crystal & symmetry & functional & remark & K/G & longitudinal wave speed cL [km s⁻¹] & transverse sound velocity [km s⁻¹] & average speed of sound [km s⁻¹] & Debye temperature θD [K] & κph,min [W/m·K] \\
\hline
V6Mo5Pd & Immm & r2SCAN & metallic, and in good metals electrons carry most of the heat & 2.55 & 6.39 & 3.25 & 3.64 & 447 & 1.2 \\
AgBiO2 & C2/m & r2SCAN & - & 3.72 & 2.85 & 1.27 & 1.43 & 161 & 0.43 \\
ScY₃CSb₂ & Immm & r2SCAN & metallic, and in good metals electrons carry most of the heat & 1.83 & 4.94 & 2.77 & 3.09 & 318 & 0.70 \\
CuAl3P2Se2 & P-4m2 & r2SCAN & - & 2.06 & 6.10 & 3.31 & 3.69 & 398 & 0.93 \\
Pt₆ScSb & P4/mmm & r2SCAN & metallic, and in good metals electrons carry most of the heat & 3.37 & 4.17 & 1.92 & 2.17 & 255 & 0.70 \\
Tm₂SrS₄ & Pnma & r2SCAN & - & 1.82 & 4.66 & 2.62 & 2.92 & 302 & 0.67 \\
IrWNb₆ & Amm2 & r2SCAN & metallic, and in good metals electrons carry most of the heat & 2.81 & 5.34 & 2.62 & 2.94 & 340 & 0.89 \\
YNb3(PO4)6 & R3 & r2SCAN & - & 1.49 & 5.85 & 3.48 & 3.85 & 469 & 1.2 \\
ZnSrGe₂ & Cmcm & r2SCAN & metallic, and in good metals electrons carry most of the heat & 1.86 & 4.19 & 2.35 & 2.61 & 277 & 0.63 \\
Nb₂HfSb & Cmcm & r2SCAN & metallic, and in good metals electrons carry most of the heat & 3.28 & 4.62 & 2.15 & 2.42 & 265 & 0.67 \\
Sn₆As₂Te₃Se & C2/m & r2SCAN+rVV10 & metallic, and in good metals electrons carry most of the heat & 2.35 & 3.65 & 1.90 & 2.13 & 209 & 0.45 \\
Ti3AlC & Pm-3m & r2SCAN & metallic, and in good metals electrons carry most of the heat & 1.49 & 8.57 & 5.10 & 5.65 & 690 & 1.8 \\